Calculated properties

Compound, Symmetry, System, Functional, Remark, Result
tetragonal rutile SnO₂, -, "Ga replacing Sn neighboring In replacing Sn, charge -1, spin 1/2, about Cs symmetry, nucleus: Sn with 6 O at 2.02 to 2.10 Å, 3.77 Å from the atom with the most spin", r2SCAN on HSE06 geometries, -, net unpaired spin inside the atomic Voronoi polyhedron -0.001 electrons
monoclinic HfO2, P21/c, "Ba on Hf's site next to a vacancy of O, charge -1, spin 1/2, on the O site with 3 Hf at a mean 2.08 Å, about C1 symmetry, nucleus: Hf with 7 O at 2.03 to 2.26 Å, 3.5 Å from the atom with the most spin", r2SCAN on HSE06 geometries, -, net unpaired spin inside the atomic Voronoi polyhedron 0.008 electrons
GaN, -, "In replacing Ga neighboring F at an interstitial site, charge 0, spin 1/2, about C1 symmetry, nucleus: Ga with 4 N at 1.90 to 1.93 Å, 1.9 Å from the atom with the most spin", HSE06, this charge is never the stable one, net unpaired spin inside the atomic Voronoi polyhedron -0.005 electrons; Ns↑ − Ns↓ in the atom's PAW sphere -0.006 electrons; Np↑ − Np↓ in the atom's PAW sphere -0.012 electrons; d-projected spin magnetization within the atom's PAW sphere 0.010 electrons
Ge, -, "substitutional C impurity neighboring a substitutional N impurity, at the measured lattice, charge -2, spin 1/2, about C1 symmetry, nucleus: Ge with 4 Ge at 2.45 to 2.54 Å, 5.61 Å from the atom with the most spin", r2SCAN on HSE06 geometries, probably depends on the cell's size, net unpaired spin inside the atomic Voronoi polyhedron 0.065 electrons
Si₂N₂O, No. 36, "F replacing O neighboring P replacing Si, charge +1, spin 1/2, about C1 symmetry, nucleus: F with 1 Si at 1.60 Å, part of the defect, 2.86 Å from the atom with the most spin", r2SCAN on HSE06 geometries, -, net unpaired spin inside the atomic Voronoi polyhedron 0.001 electrons
4H-SiC, -, "P replacing C neighboring Sc replacing Si, 4H polytype, charge +1, spin 1/2, on the quasi-cubic site of C and the quasi-cubic site of Si, about Cs symmetry, nucleus: C with 3 Si at 1.83 to 1.85 Å and 1 Sc at 2.07 Å, 3.68 Å from the atom with the most spin, mean of 2 alike", HSE06, -, net unpaired spin inside the atomic Voronoi polyhedron 0.018 electrons; Ns↑ − Ns↓ in the atom's PAW sphere 0.001 electrons; Np↑ − Np↓ in the atom's PAW sphere 0.010 electrons
zinc-blende GaP, F-43m, "Te on P's site next to a vacancy of Ga, charge -1, spin 1/2, about Cs symmetry, nucleus: P with 4 Ga at 2.36 to 2.38 Å, 3.79 Å from the atom with the most spin", DD-PBE0 on HSE06 geometries, -, net unpaired spin inside the atomic Voronoi polyhedron 0.039 electrons
monoclinic ZrO2, P21/c, "Pt on Zr's site, charge -1, spin 1/2, about C1 symmetry, nucleus: Pt with 6 O at 1.98 to 2.29 Å, part of the defect and with the most spin", r2SCAN on HSE06 geometries, this charge is never the stable one, net unpaired spin inside the atomic Voronoi polyhedron 0.639 electrons
hexagonal La₂O₃, -, "vacant O site neighboring H at an interstitial site, charge -3, spin 1, on the O site with 4 La at a mean 2.39 Å, about C3v symmetry, nucleus: La with 7 O at 2.37 to 2.79 Å, 3.87 Å from the atom with the most spin, mean of 3 alike", PBEsol on HSE06 geometries, not fully relaxed, net unpaired spin inside the atomic Voronoi polyhedron 0.043 electrons
Si, -, "substitutional Au impurity neighboring a substitutional Se impurity, charge +2, spin 1/2, about Cs symmetry, nucleus: Si with 3 Si at 2.32 to 2.35 Å and 1 Au at 2.41 Å, with the most spin", PBEsol on HSE06 geometries, -, net unpaired spin inside the atomic Voronoi polyhedron 0.169 electrons
HfZrO₄, No. 7, "F replacing O neighboring La replacing Zr, polar orthorhombic phase, Hf and Zr in alternate (001) planes, charge +1, spin 1/2, on the O site with 2 Hf and 1 Zr at a mean 2.11 Å, about C1 symmetry, nucleus: F with 2 Hf at 2.11 to 2.19 Å and 1 La at 2.47 Å, part of the defect, 3.42 Å from the atom with the most spin", PBEsol on HSE06 geometries, "a lower, rearranged state exists", net unpaired spin inside the atomic Voronoi polyhedron 0.000 electrons
MgO, -, "Tc replacing Mg, charge +1, spin 1, about D4h symmetry, nucleus: Tc with 6 O at 2.05 to 2.12 Å, part of the defect and with the most spin", DD-PBE0 on HSE06 geometries, -, net unpaired spin inside the atomic Voronoi polyhedron 1.660 electrons